| Formula | Space group | System | Functional | Volume per atom [A^3/atom] |
|---|---|---|---|---|
| NbRu5Ge4 | P4/mmm | - | PET-OMat-S (machine-learned potential) | 14 |
| Ca8Pd5AuZn2 | Fmm2 | Fmm2 order with 50% unlike pairs | DFT (r2SCAN) | 24 |
| Li4Si2S5O | Cm | - | SevenNet-0 (machine-learned potential) | 18 |
| NaMnSb2 | P4/nmm | - | PET-OMat-S (machine-learned potential) | 26 |
| Co2NiAl | P4/mmm | - | DFT (r2SCAN) | 11 |
| Mg3Cd2HgTe6 | Cm | +3% uniaxial strain along [100] | hybrid DFT (HSE06) | 35 |
| ordered Cd0.625Hg0.375S | P3m1 | P3m1 order with 12% unlike pairs | DFT (r2SCAN) | 26 |
| ordered GeS0.4Se0.2Te0.4 | R-3m | - | DFT-PBEsol | 22 |